{"formula": "Ni at the grain boundary of a Σ7 (321)[-111] symmetric tilt bicrystal of bcc W", "case": "W-site substitution, solute areal density 1.06 nm⁻²", "xc": "r²SCAN", "smallest distance between an nickel atom and any tungsten atom [Å]": 2.48, "Bader partial charge on the Ni solute [e]": -0.55, "grain boundary expansion relative to the clean boundary, measured along the boundary normal [Å]": -0.07}